Computed values

According to r2SCAN on HSE06 geometries, C on O's site next to Ca on Hf's site in monoclinic HfO2 (space group P21/c) (charge -1, spin 1/2, on the O site with 3 Hf at a mean 2.08 Å, about C1 symmetry, nucleus: O with 3 Hf at 2.04 to 2.14 Å, 2.72 Å from the atom with the most spin) (remark: in a test radical the isotropic part was over 25% off the all-electron value) has a ¹⁷O isotropic hyperfine coupling constant of -12.0 MHz and a ¹⁷O anisotropic HFCC A$_{aniso}$ (A∥ = A$_{iso}$ + 2A_aniso) of -4.46 MHz.
According to DD-PBE0 on HSE06 geometries, a defect pair of a substitutional Ca impurity at the Ga site and an O vacancy in monoclinic gallia (charge +3, spin 1, on the Ga site with 4 O at a mean 1.84 Å and the O site with 3 Ga at a mean 1.91 Å, about C1 symmetry, nucleus: O with 3 Ga at 1.84 to 1.98 Å, 2.55 Å from the atom with the most spin) has a ¹⁷O isotropic hyperfine coupling constant of -14.2 MHz, a ¹⁷O anisotropic HFCC A$_{aniso}$ (A∥ = A$_{iso}$ + 2A_aniso) of -9.99 MHz, a ¹⁷O NQCC of 3.57 MHz and a net unpaired spin inside the atomic Voronoi polyhedron of 0.113 electrons.
According to r2SCAN on HSE06 geometries, Y on Al's site next to a vacancy of Al in α-Al2O3 (space group R-3c) (charge 0, spin 1/2, about C1 symmetry, nucleus: O with 3 Al at 1.77 to 1.83 Å, 2.7 Å from the atom with the most spin) (remark: a lower, rearranged state exists; in a test radical the isotropic part was over 25% off the all-electron value) has a ¹⁷O isotropic hyperfine coupling constant of -4.79 MHz and a ¹⁷O anisotropic HFCC A$_{aniso}$ (A∥ = A$_{iso}$ + 2A_aniso) of -5.64 MHz.
According to DD-PBE0 on HSE06 geometries, a substitutional Mo impurity at the Zr site in monoclinic zirconium oxide (space group P2$_{1}$/c) (charge 0, spin 1, about C1 symmetry, nucleus: O with 1 Mo at 2.16 Å and 3 Zr at 2.16 to 2.27 Å, 2.16 Å from the atom with the most spin) has a ¹⁷O isotropic hyperfine coupling constant of 0.09 MHz, a ¹⁷O anisotropic HFCC A$_{aniso}$ (A∥ = A$_{iso}$ + 2A_aniso) of 2.03 MHz, a ¹⁷O NQCC of -1.93 MHz and a net unpaired spin inside the atomic Voronoi polyhedron of 0.047 electrons.
At the HSE06 hybrid DFT level, a substitutional Ta impurity at the Hf site in ordered Hf$_{0.5}$Zr$_{0.5}$O$_{2}$ (space group Pc) (polar orthorhombic phase, Hf and Zr in alternate (001) planes, charge -1, spin 1, about C1 symmetry, nucleus: O with 1 Hf at 2.02 Å, 1 Zr at 2.08 Å and 1 Ta at 2.17 Å, 2.17 Å from the atom with the most spin) shows a ¹⁷O isotropic hyperfine coupling constant of 0.98 MHz, a ¹⁷O anisotropic HFCC A$_{aniso}$ (A∥ = A$_{iso}$ + 2A_aniso) of 1.42 MHz, a ¹⁷O NQCC of 1.84 MHz, an EFG asymmetry parameter η of 0.41, a net unpaired spin inside the atomic Voronoi polyhedron of 0.068 electrons and a p-orbital spin population in the atom's PAW sphere of 0.004 electrons.
At the r2SCAN on HSE06 geometries level, a defect pair of a substitutional Al impurity at the Mg site and a substitutional Ti impurity at the Mg site in magnesia (space group Fm$\bar{3}$m) (charge 0, spin 3/2, about C2v symmetry, nucleus: O with 5 Mg at 2.00 to 2.10 Å and 1 Ti at 2.23 Å, 2.23 Å from the atom with the most spin, mean of 2 alike, the lower in isotropic coupling's size of 2 such) (remark: in a test radical the isotropic part was over 25% off the all-electron value) shows a ¹⁷O isotropic hyperfine coupling constant of -6.06 MHz and a ¹⁷O anisotropic HFCC A$_{aniso}$ (A∥ = A$_{iso}$ + 2A_aniso) of 1.18 MHz.
According to DD-PBE0 on HSE06 geometries, a defect pair of a substitutional N impurity at the O site and an Y vacancy in C-type yttrium(III) oxide (charge -3, spin 1/2, on the Y site with 6 O at a mean 2.28 Å, about C1 symmetry, nucleus: O with 4 Y at 2.23 to 2.43 Å, 2.87 Å from the atom with the most spin) has a ¹⁷O isotropic hyperfine coupling constant of -4.15 MHz, a ¹⁷O anisotropic HFCC A$_{aniso}$ (A∥ = A$_{iso}$ + 2A_aniso) of -2.73 MHz, a ¹⁷O NQCC of 0.68 MHz and a net unpaired spin inside the atomic Voronoi polyhedron of 0.016 electrons.
According to HSE06 hybrid DFT, a defect pair of a substitutional Al impurity at the Si site and a Si-on-Hf antisite in zircon-type hafnium orthosilicate (charge 0, spin 1/2, about C1 symmetry, nucleus: O with 1 Si at 1.63 Å and 2 Hf at 2.13 to 2.24 Å, 4.92 Å from the atom with the most spin) (remark: a lower, rearranged state exists) has a ¹⁷O isotropic hyperfine coupling constant of -3.46 MHz, a ¹⁷O anisotropic HFCC A$_{aniso}$ (A∥ = A$_{iso}$ + 2A_aniso) of -2.95 MHz, a net unpaired spin inside the atomic Voronoi polyhedron of 0.016 electrons, a l = 0 projected spin population in the atom's PAW sphere of 0.001 electrons and a p-orbital spin population in the atom's PAW sphere of 0.014 electrons.
According to DD-PBE0 on HSE06 geometries, N on O's site next to Zn on Sn's site in rutile SnO2 (space group P42/mnm) (charge -2, spin 1/2, about C2v symmetry, nucleus: O with 2 Sn at 1.98 to 2.00 Å and 1 Zn at 2.14 Å, 2.95 Å from the atom with the most spin, mean of 4 alike) has a ¹⁷O isotropic hyperfine coupling constant of -0.84 MHz, a ¹⁷O anisotropic HFCC A$_{aniso}$ (A∥ = A$_{iso}$ + 2A_aniso) of -1.31 MHz and a net unpaired spin inside the atomic Voronoi polyhedron of 0.005 electrons.
At the DD-PBE0 on HSE06 geometries level, a defect pair of a substitutional Hf impurity at the Si site and a substitutional Sn impurity at the Si site in alpha-quartz silicon dioxide (charge +1, spin 1/2, about C1 symmetry, nucleus: O with 1 Si at 1.61 Å and 1 Hf at 1.89 Å, 2.54 Å from the atom with the most spin) shows a ¹⁷O isotropic hyperfine coupling constant of -7.58 MHz, a ¹⁷O anisotropic HFCC A$_{aniso}$ (A∥ = A$_{iso}$ + 2A_aniso) of -5.26 MHz, a ¹⁷O NQCC of -2.99 MHz and a net unpaired spin inside the atomic Voronoi polyhedron of 0.025 electrons.